At the HSE06 hybrid DFT level, In incorporated on the C sublattice in 4H-silicon carbide (substitutional site 2b, coordination number 4 with Si ligands, mean bond length at the site 1.88 Å) (remark: not checked against measurements) shows a zero phonon line (hole capture at charge -1) of 2.05 eV, a relaxation energy (hole capture at charge -1) of 0.34 eV, a mean phonon energy (hole capture at charge -1) of 82 meV, a lower bound on the Huang Rhys factor (hole capture at charge -1) of 4.1, a classical barrier to nonradiative capture (hole capture at charge -1) of 2.17 eV and an emission peak if radiative (hole capture at charge -1) of 1.71 eV.

At the ωB97M-V//ωB97X-D3(BJ) level, gaseous V(SH)3 (name: tris(sulfanyl)vanadium) shows a V 3d share of the extra electron's orbital in the relaxed anion of 87 %, a V 4s share of the extra electron's orbital in the relaxed anion of 11 % and a root-mean-square radius of the extra electron's orbital in the relaxed anion of 1.1 Å.

According to r2SCAN meta-GGA, F interstitial in amorphous In-Ga-Zn-O (In:Ga:Zn = 1:3:6) (charge state -1, F⁻ ion bound to Zn (1.98 Å) and Zn (1.98 Å)) (remark: a learned potential made the glass) has a highest harmonic wavenumber of the defect's atoms, with the host held of 371 cm-1 and a Bader charge of that F of -0.79 e.

At the ωB97X-D3(BJ) level, the gas-phase reaction Hf(N(CH3)2)3Cp + C6H5OH → Hf(OC6H5)(N(CH3)2)2Cp + HN(CH3)2 (second reactant: a molecular model of a phenolic hydroxyl; surface modeled: an oxidised carbon mask, or a resist) shows a Hf-N distance (reacting bond in the first reactant) of 2.05 Å, a Hf-N Mayer bond order (reacting bond in the first reactant) of 1.04, a Hirshfeld charge on the Hf in the first reactant of 0.63 e, a H-O distance (reacting bond in the second reactant) of 0.96 Å and a H-O Mayer bond order (reacting bond in the second reactant) of 0.96.

According to PBEsol on rescaled r2SCAN geometries, a free-standing wire, 0.55 nm across and running along [110], of cobalt monosilicide (space group #198) (14 atoms per unit cell, composition Co₇Si₇) (remark: not checked against measurements; partly reconstructed from the ideal cut) has an excess energy over the bulk crystal (0 K) of 1.387 eV/atom and an excess energy per nominal surface area (0 K) of 2.90 J/m².

At the r2SCAN meta-GGA level, a Cl–Cl defect pair (Cl_O–Cl_O) in sapphire (alumina) (net charge +2 e) (remark: such values missed their lab check, which had only other elements) shows an initial-state Al 2p binding-energy shift from the perfect crystal (one atom 1.8 Å from the defect's centre) of 1.29 eV, an initial-state Al 2p binding-energy shift from the perfect crystal (one atom 2.7 Å from the defect's centre, the lower in value of 2 sorts there) of 0.76 eV, an initial-state Al 2p binding-energy shift from the perfect crystal (one atom 2.7 Å from the defect's centre, the higher in value of 2 sorts there) of 0.86 eV, an initial-state Al 2p binding-energy shift from the perfect crystal (one atom 3.0 Å from the defect's centre) of 0.72 eV, an initial-state Al 2p binding-energy shift from the perfect crystal (one atom 3.3 Å from the defect's centre) of 0.72 eV and an initial-state Al 2p binding-energy shift from the perfect crystal (one atom 3.7 Å from the defect's centre) of 0.59 eV.

According to LAK on r2SCAN geometries, a Zn atom (neighbours O at 1.95, 1.96, 1.98 and 2.00 Å; nearest metal Zn at 2.75 Å; 4.33 Å from the defect) at an O vacancy (charge +1; the missing O was bonded to 1 Ga and 3 Zn; nearest metals Ga at 1.7 Å, Zn at 1.8 Å, Zn at 2.8 Å, Zn at 2.8 Å and Zn at 3.1 Å) in amorphous GaZnO_x (Ga/Zn = 1/5) (remark: not checked against measurements; a learned potential made the glass; the isotropic part lacks core polarization; this form is never the stable one in HSE06) has an isotropic ⁶⁷Zn hyperfine coupling of 11.4 MHz, a principal ⁶⁷Zn hyperfine value (smallest in size) of 10.2 MHz, a principal ⁶⁷Zn hyperfine value (middle in size) of 10.6 MHz and a principal ⁶⁷Zn hyperfine value (largest in size) of 13.4 MHz.

According to r2SCAN+rVV10, a freestanding polar orthorhombic (Pmn2_1) HfO₂ (110) slab with 5 cation layers (Miller indices refer to a 3.4 × 5.1 × 3.8 Å cell, 2 O per 47 Å² cell on each surface replaced by 2 F each) (remark: not checked against measurements) has a polar displacement in the film's middle as a share of the bulk's (along the bulk's direction) of 95 %, a polar displacement of the cations relative to the anions in the film's middle (in-plane magnitude) of 0.299 Å and a polar displacement of the cations relative to the anions in the film's middle (out-of-plane magnitude) of 0.000 Å.

According to DFT-LDA, rutile TiO₂ codoped with 1 Gd_Ti and 1 F_O per 8 f.u. (most stable configuration found, fully relaxed cell, P1 symmetry, parent rutile axes a ≤ b, monodomain response at 0 K and fixed strain) (remark: the same calculation in r2SCAN+rVV10 missed its lab check; the cell is polar, so this may be a frozen ferroelectric's response; undoped rutile TiO2 comes out much too soft) has a permittivity between fields of ±1 MV/cm (along c) of 67.5, a polarization induced by 1 MV/cm (along c, in the stiffer sense) of 5.72 μC/cm², an energy density stored at 1 MV/cm (along c, in the stiffer sense) of 2.83 J/cm³, a polarization induced by 1 MV/cm (along c, in the softer sense) of 6.06 μC/cm² and an energy density stored at 1 MV/cm (along c, in the softer sense) of 3.05 J/cm³.

According to r2SCAN-D4//PBE0-D3(BJ), the gas-phase reaction Hf(NEtMe)(OMe)3 → HfH(OMe)3 + MeN=CHMe (remark: not checked against measurements) has a reaction enthalpy at 298 K of 169.4 kJ/mol.

According to B2GP-PLYP-D3(BJ)//ωB97X-D3(BJ), the gas-phase ion-pair formation e⁻ + InMeF(dmp) → InMeF⁻ + dmp⁺ (rearranged) + e⁻ (dmp: 3-dimethylaminopropyl) (remark: not checked against measurements) has a thermochemical threshold energy at 0 K of 6.38 eV.

At the ωB97M-V//r2SCAN+rVV10 with a CCSD(T) cluster correction level, the reaction H* + H* → H2(g) (recombinative desorption) at the two atoms of one dimer (Ge-H and Ge-H) on Si(001)-(2×1):Cl surface, apart from the reacting sites (surface cell area 2.36 nm²) (remark: not checked against measurements) shows a reaction energy (to the separated products) of 1.63 eV, a reaction energy (to the adsorbed products, before desorption) of 1.52 eV and a desorption energy of the gaseous product of 0.11 eV.